When Ta6HgSn in No. 200 is calculated with RPBE (remark: doubtful), the density of states within about 0.4 eV of the Fermi energy is 1.187 states/eV per atom.
When LiNiOS in No. 156 is calculated with PBEsol, the density of states within about 0.4 eV of the Fermi energy is 0.506 states/eV per atom.
When Ta4CN2 in No. 139 is calculated with PBE, the density of states within about 0.4 eV of the Fermi energy is 0.425 states/eV per atom.
We ran optB86b-vdW on a phosphorus-for-arsenic substitution (P_As) in SrInAl2As in No. 156 (1 in 6) and found that its density of states within about 0.4 eV of the Fermi energy is 0.382 states/eV per atom.
When a neutral missing zirconium atom (V_Zr) (site 2 of 2) in Zr4WC5 in No. 166 (30-atom cell) is calculated with r2SCAN, the density of states within about 0.4 eV of the Fermi energy is 0.375 states/eV per atom.
When a nitrogen-for-oxygen substitution (N_O) (site 4 of 4) in Re2MoO9 in No. 65 (1 in 18) is calculated with PBEsol, the density of states within about 0.4 eV of the Fermi energy is 0.229 states/eV per atom.
We ran PBEsol on a carbon-for-nitrogen substitution (C_N) in HfAlN in No. 31 (12.5% C) and found that its density of states within about 0.4 eV of the Fermi energy is 0.202 states/eV per atom.
When Ta2N in P-31m is calculated with SCAN, the density of states within about 0.4 eV of the Fermi energy is 0.341 states/eV per atom.